First-principles data

PBEsol run on tetragonal YCr₂Si₂ (I4/mmm), (001) biaxial strain, ε = +2% finished: magnetization M = 0.00 μB per atom
OFR2 run on monoclinic TaCuTe₂ (P2₁/m) (remark: doubtful: it includes the strain energy of another functional's geometry) finished: formation energy from the elements = -0.27 eV/atom
HSE06 run on cubic Y₂S₃ (yttrium sulfide) (Ia3̄) finished: calculated band gap E_g = 3.18 eV; vs lab value: Y2S3 (monoclinic, P21/m): band gap = 2.58 eV
HSE06+D3 run on monoclinic C₂N₄O₄Te₃ (C2/c), +2.4% uniaxial strain parallel to [010] finished: calculated band gap E_g = 1.45 eV
LDA run on Ga3SbSe2Te4 (Pm) (remark: doubtful) finished: 589 nm extinction coefficient = 1.910
PBEsol run on WRu2Zn (P4/mmm) finished: elastic-constant Debye temperature T_D = 366.5 K
PBEsol run on tetragonal V₂Ni (I4/mmm) (remark: doubtful: the cell is unstable against strain in DFT) finished: elastic stiffness constant C11 = 233.7 GPa, elastic stiffness constant C12 = 249.5 GPa, elastic stiffness constant C13 = 164.0 GPa, elastic stiffness constant C33 = 293.1 GPa, elastic stiffness constant C44 = 51.17 GPa
HSE06 run on orthorhombic Mg₂Pb₃S₃Se₂ (Imm2), (001) biaxial strain, ε = -1% finished: calculated band gap E_g = 0.88 eV